First-principles data

Compound; Space group; Case; Method; Result; expt.
Cd8S6TeSe; Pm; at the lattice parameters of Hg8S6TeSe; GGA-PBEsol; calculated direct band gap 0.790 eV; -
Ga2Au2ScCa; P-3m1; at the lattice parameters of SrScAu2Ga2; PET-OMAD-S (machine-learned potential); minimum optical phonon frequency ω_min at the Γ point (imaginary modes negative) 58.02 cm-1; -
Al3Ga2N5; I4/mmm; at 6 GPa; r²SCAN; "a 2.889 Å; unit cell dimension c 20.45 Å; crystallographic density D_x 5.650 g/cm³; average nearest-neighbour interatomic distance 2.021 Å; shortest N nearest-neighbour distance 1.988 Å; d_max from N to its first coordination shell 2.066 Å"; -
Sn3InO; Pm-3m; +2% biaxial strain in the (001) plane, other dimensions held; r²SCAN; "average nearest-neighbour interatomic distance 2.661 Å; shortest Sn nearest-neighbour distance 2.433 Å; d_max from Sn to its first coordination shell 2.482 Å"; -
Ba2Ga2TaNbO10; P-1; +2.4% biaxial strain in the (001) plane; r²SCAN; volume 14.7 Å3/atom; -
Pd3Pt6Sc2Y; C2/m; -; r²SCAN; "crystallographic density D_x 14.24 g/cm³; average nearest-neighbour interatomic distance 2.802 Å; a 9.890 Å; lattice parameter b 5.661 Å; unit cell dimension c 6.953 Å; interaxial angle β in the conventional cell 90.66 degrees"; -
cubic AlLaO3; -; -; r2SCAN+D3(BJ)-ATM; "average high-frequency dielectric constant 4.451; orientationally averaged refractive index in the long-wavelength limit 2.110; optical birefringence (extraordinary minus ordinary) 0.000"; "AlLaO3 (R-3c): refractive index 2 (single crystal, at 611 nm); AlLaO3 (phase not stated): electronic permittivity 4"
GaAuTi; F-43m; -; RPA@r2SCAN; formation energy from the elements -0.38 eV per atom; -